Simulation summary

We ran PBEsol on palladium and found that its density of states within about 0.2 eV of the Fermi level is 2.142 states/eV per atom and its mean Fermi velocity is 2.975 10⁵ m/s. We ran PBE on SnCu2Ag (Pm, monoclinic) and found that its density of states within about 0.2 eV of the Fermi level is 0.269 states/eV per atom. We ran PBE on VYB4 (Pmmm, orthorhombic) and found that its density of states within about 0.2 eV of the Fermi level is 0.240 states/eV per atom. We ran PBE on NbTaN (Cm, monoclinic) and found that its density of states within about 0.2 eV of the Fermi level is 0.376 states/eV per atom. We ran PBEsol on NbWCN (P3m1) and found that its density of states within about 0.2 eV of the Fermi level is 0.248 states/eV per atom and its mean Fermi velocity is 3.924 10⁵ m/s. We ran r2SCAN on alpha-hafnium and found that its density of states within about 0.2 eV of the Fermi level is 0.720 states/eV per atom. When IrOS (Cmmm, orthorhombic) is calculated with PBE, the density of states within about 0.2 eV of the Fermi level is 0.574 states/eV per atom. When Rb2PbClF6 (Fm-3m) is calculated with LDA, the density of states within about 0.2 eV of the Fermi level is 0.726 states/eV per atom. When ReWO6 (P4/mmm, tetragonal) ((001)-plane biaxial strain: -3.6%, cell clamped out of plane) is calculated with PBEsol, the density of states within about 0.2 eV of the Fermi level is 0.158 states/eV per atom, the energy relative to the unstrained cell is 89.98 meV/atom and the mean in-plane stress, positive in tension is -31.90 GPa. We ran PBEsol on PdCoB (Ima2, orthorhombic) (in the CoNiB lattice) and found that its density of states within about 0.2 eV of the Fermi level is 0.745 states/eV per atom. We ran PBE on NbTi2Ge6 (C222, orthorhombic) ((010)-plane biaxial strain: -3%, cell clamped out of plane) and found that its density of states within about 0.2 eV of the Fermi level is 0.333 states/eV per atom, its energy relative to the unstrained cell is 33.34 meV/atom and its mean in-plane stress, positive in tension is -11.95 GPa. When molybdenum mononitride (P63/mmc, hexagonal) (+1.8% [1-100]/[0001] shear strain) is calculated with vdW-DF2, the density of states within about 0.2 eV of the Fermi level is 0.459 states/eV per atom, the energy relative to the unstrained cell is 1.824 meV/atom and the shear stress is 2.863 GPa.